Simulation summary

PET-OMat-S (machine-learned potential) gives NiFe8Pt [No. 65] a bulk modulus of 164 GPa.

HSE06+D3 gives InAlSe3 [No. 36] (+3% biaxial (010) strain at constant perpendicular cell length) a calculated smallest direct gap of 1.896 eV, an energy relative to the unstrained cell of 16.41 meV/atom and a mean in-plane stress, positive in tension of 3.241 GPa.

DFT-LDA gives HfPdNiAl [No. 164] a density of states within about 0.2 eV of the Fermi level of 0.552 states/eV per atom.

GW (G0W0@r²SCAN) predicts that Y3NbO7 [No. 63] has a calculated smallest direct gap of 4.774 eV.

PET-OMAD-S (machine-learned potential) predicts that CaB2Se4 [No. 87] has a formation energy of -0.58 eV/atom.

GGA-PBEsol predicts that NaGaW2O8 [P-3m1] has a static dielectric constant of 8.0.

PET-MAD-S 1.6 (machine-learned potential) predicts that MgY3Sn2 [No. 123] has a formation energy of -0.55 eV/atom.

GGA-PBEsol predicts that NaTlGeF6 [No. 216] has a lattice constant a of 8.277 Å, a density of 4.848 g/cm³ and a mean distance to the nearest neighbour of 2.000 Å.